r2SCAN run on Mg3Hf2TiIr3Al3 (Imm2) finished: a-axis lattice constant = 4.477 Å, b = 13.42 Å, unit-cell parameter c = 6.341 Å, density ρ = 9.895 g cm⁻³, average nearest-neighbor distance ⟨d_NN⟩ = 2.697 Å, shortest Al–neighbor distance in the first coordination shell = 2.709 Å
PBEsol run on Ag3Si (Cmmm) finished: speed of sound (longitudinal, polycrystalline) = 4.091 km/s, shear sound speed (polycrystalline) = 1.674 km/s, Debye temperature derived from elastic moduli = 223.1 K
HSE06 run on LiAlS2 (P3m1) finished: density ρ = 2.380 g cm⁻³, average nearest-neighbor distance ⟨d_NN⟩ = 2.389 Å, a-axis lattice constant = 3.517 Å, unit-cell parameter c = 6.388 Å, average distance from the Li site to its 4 nearest neighbors = 2.425 Å
SCAN+rVV10 run on ZnPb4S2Te3 (R3m) finished: hole eff. mass (directional harmonic avg.) = 0.818 m₀